a-In–Ga–Zn–O with cation ratio In:Ga:Zn = 10:1:1, O atom (neighbours In at 2.05 Å (which has 3 O), In at 2.08 Å (5 O), In at 2.12 Å (5 O); 2.66 Å from the defect) at an O vacancy holding one H (charge 0; as H on metal; the missing O was bonded to 3 In and 1 Ga; nearest metals Ga at 1.8 Å, In at 2.3 Å, In at 2.5 Å, In at 2.8 Å and In at 3.5 Å) | r2SCAN (remark: not checked against measurements; a learned potential made the glass; it may ionize in a larger cell; this form is never the stable one in HSE06) | one-third of the trace of the ¹⁷O hyperfine tensor: -60.1 MHz | ¹⁷O hyperfine principal value (smallest in magnitude): -45.9 MHz | principal value of A(¹⁷O) with the second-largest magnitude: -46.6 MHz | ¹⁷O hyperfine coupling Azz (largest-magnitude principal value): -88.0 MHz
a-In–Ga–Zn–O with cation ratio In:Ga:Zn = 1:1:4, O atom (neighbours Zn at 1.89 Å (which has 3 O), Zn at 1.95 Å (4 O), Zn at 1.99 Å (4 O), Zn at 2.19 Å (4 O); 2.89 Å from the defect) at an O vacancy with one H 2.2 Å away (charge 0; as H on metal; the missing O was bonded to 4 Zn; the metals nearest to the vacant site are Zn at 1.5 Å, Zn at 2.3 Å, Zn at 2.9 Å, Zn at 3.1 Å and Zn at 3.2 Å) | HSE06 on r2SCAN geometries (remark: not checked against measurements; a learned potential made the glass; it may ionize in a larger cell; this form is never the stable one in HSE06) | one-third of the trace of the ¹⁷O hyperfine tensor: -49.1 MHz | ¹⁷O hyperfine principal value (smallest in magnitude): -41.0 MHz | principal value of A(¹⁷O) with the second-largest magnitude: -41.7 MHz | ¹⁷O hyperfine coupling Azz (largest-magnitude principal value): -64.6 MHz
a-In–Ga–Zn–O with cation ratio In:Ga:Zn = 2:1:3, O atom (neighbours Zn at 1.89 Å (which has 4 O), Zn at 1.91 Å (4 O), In at 2.19 Å (6 O), Zn at 2.45 Å (5 O); 3.4 Å from the defect) at an O vacancy holding one H (charge 0; as H on metal; the missing O was bonded to 1 In and 2 Zn; nearest metals Zn at 1.9 Å, In at 2.2 Å, Zn at 2.2 Å, In at 2.8 Å and Zn at 3.1 Å) | r2SCAN (remark: not checked against measurements; a learned potential made the glass; it may ionize in a larger cell; this form is never the stable one in HSE06) | one-third of the trace of the ¹⁷O hyperfine tensor: -29.3 MHz | ¹⁷O hyperfine principal value (smallest in magnitude): -22.0 MHz | principal value of A(¹⁷O) with the second-largest magnitude: -22.1 MHz | ¹⁷O hyperfine coupling Azz (largest-magnitude principal value): -43.9 MHz
a-InGaZnO4 at a low density of 4.75 g/cm³, O atom (neighbours Zn at 1.86 Å (which has 4 O), Zn at 1.91 Å (4 O), In at 2.05 Å (3 O); 5.09 Å from the defect) at an O vacancy holding one H (charge 0; as H on metal; the missing O was bonded to 1 Ga and 2 Zn; nearest metals Ga at 1.7 Å, Zn at 2.8 Å, Zn at 2.8 Å, In at 3.0 Å and In at 3.6 Å) | HSE06 on r2SCAN geometries (remark: not checked against measurements; a learned potential made the glass; this form is never the stable one in HSE06) | one-third of the trace of the ¹⁷O hyperfine tensor: -59.3 MHz | ¹⁷O hyperfine principal value (smallest in magnitude): -47.9 MHz | principal value of A(¹⁷O) with the second-largest magnitude: -48.4 MHz | ¹⁷O hyperfine coupling Azz (largest-magnitude principal value): -81.7 MHz